First-principles data

Crystal	Space group	System	Functional	Remark	Formation energy E_f [eV]
orthorhombic ordered Ta0.5Nb0.5W	Pmmm, orthorhombic	V(Nb)⁰ center, vs. pure elements, 32 atoms/cell	SOGGA	doubtful: it includes the strain energy of another functional's geometry	4.3
tetragonal AsBiCd2Cs2	P4mm, tetragonal	V(As)⁰ center, vs. pure elements, 24 atoms/cell	PET-OMat-S (machine-learned potential)	-	1.8
cubic CoH6Rb3	Fm-3m, cubic	V(Co)⁰ center, vs. pure elements, 40 atoms/cell	DFT (r2SCAN)	doubtful: it includes the strain energy of another functional's geometry	4.1
tetragonal RuSiY	P4/nmm, tetragonal	Ru(i)⁰ center, vs. pure elements, 24 atoms/cell	DFT-PBEsol	-	1.3